- amorphous InGaZnO4 with a low mass density of 4.75 g cm⁻³, O atom (bonded to 2 In and 2 Zn; 3.79 Å from the defect) at an O vacancy (charge 0; the missing O was bonded to 2 In, 1 Ga and 1 Zn; nearest metals Zn at 1.8 Å, Ga at 1.9 Å, In at 2.6 Å, In at 2.6 Å and Ga at 3.3 Å): r2SCAN (remark: such values missed their lab check; a learned potential made the glass) ¹⁷O quadrupole coupling constant (C_Q) 2.60 MHz, quadrupolar asymmetry parameter ηQ 0.39